{"formula": "reaction Ir(C2H4)2(Cp)* → Ir(cyclo[CCHCHCHCH])(C2H4)2* + H* on Al/Ir-terminated IrAl(110)", "xc": "harmonic transition-state theory on r2SCAN+rVV10//rev-vdW-DF2", "remark": "the same calculation in rev-vdW-DF2 missed its lab check on barriers; an adsorbate's ring lies on the surface, and has nearly left its metal", "log10 of the backward rate constant in site⁻¹ s⁻¹ at 300 °C and unit coverages": -7.6}
{"formula": "the reaction SiH3CH3* → SiH2CH3* + H* on Si-terminated Mo3Si(110) precovered with 17.7 Mo per nm²", "case": "1.35 nm² cell", "xc": "harmonic transition-state theory on optB88-vdW//rev-vdW-DF2", "remark": "the same calculation in rev-vdW-DF2 missed its lab check on clean surfaces' barriers; an adsorbed state may be short-lived; no saddle, as the path falls straight to the products; may be too fast, as any rise to the separated fragments isn't counted; a reactant or product has no intact minimum; further bonds break past the saddle", "log10 of the backward rate constant in site⁻¹ s⁻¹ at 300 °C and unit coverages": -2.2}
{"formula": "the reaction Mo(NH3)(PF3)* → Mo(PF3)* + NH3* on Mo/N-terminated β-Mo2N(001)", "xc": "harmonic transition-state theory on r2SCAN+rVV10//rev-vdW-DF2", "remark": "the same calculation in rev-vdW-DF2 missed its lab check on barriers; the program warned about an electronic state", "log10 of the backward rate constant in site⁻¹ s⁻¹ at 300 °C and unit coverages": 5.7}
{"formula": "Ru(PF3)3(a) → Ru(PF3)2(a) + PF3(a), RuAl(110), Al/Ru termination", "xc": "harmonic transition-state theory on RPBE//rev-vdW-DF2", "remark": "a pose with a barely broken bond is lower", "log10 of the backward rate constant in site⁻¹ s⁻¹ at 300 °C and unit coverages": 5.5}
{"formula": "reaction SiH3Cl* → SiH2Cl* + H* on Si-terminated CoSi2(111) precovered with 6.3 CH2CHCH2 per nm²", "case": "in-plane cell area 1.12 nm²", "xc": "harmonic transition-state theory on RPBE//rev-vdW-DF2", "remark": "the surface itself rearranges; the layer rearranges into a higher form than its reference, and a lower one may exist; the barrier may be too high, as the path starts above the reactants' lowest state; the search may have missed a lower arrangement of the layer; a lower path may have been missed; DFT didn't follow the whole path", "log10 of the backward rate constant in site⁻¹ s⁻¹ at 300 °C and unit coverages": -0.2}
{"formula": "reaction Al(CH3CH(CH2)CH3)2(Me-amd)* → Al(CH3CH(CH2)CH3)2* + Me-amd* on Al/Cu-terminated θ-CuAl2(101)", "case": "Me-amd: N,N'-dimethylacetamidinate", "xc": "harmonic transition-state theory on RPBE//rev-vdW-DF2", "log10 of the backward rate constant in site⁻¹ s⁻¹ at 300 °C and unit coverages": 8.4, "base-10 logarithm of the reactive sticking coefficient at 300 °C": -12.1}
{"formula": "reaction SiH3Cl* → SiH2Cl* + H* on Si-terminated NbSi2(10-12) precovered with 3.9 N(CH3)2 per nm²", "case": "in-plane cell area 1.53 nm²", "xc": "harmonic transition-state theory on optB88-vdW//rev-vdW-DF2", "remark": "the same calculation in rev-vdW-DF2 missed its lab check on clean surfaces' barriers; the layer rearranges into a higher form than its reference, and a lower one may exist", "log10 of the backward rate constant in site⁻¹ s⁻¹ at 300 °C and unit coverages": 5.9}
{"formula": "reaction Ni(cyclo[C(CHCH3)CHCHCHCH])* → Ni* + cyclo[C(CHCH3)CHCHCHCH]* on Ni/Si-terminated NiSi(010) (axes b < a < c)", "xc": "harmonic transition-state theory on rev-vdW-DF2", "remark": "this method missed its lab check on barriers; the barrier may be far too high, as the path may not begin at the reactant's lowest pose; the path may not begin at the reactant's pose", "log10 of the backward rate constant in site⁻¹ s⁻¹ at 300 °C and unit coverages": 2.2}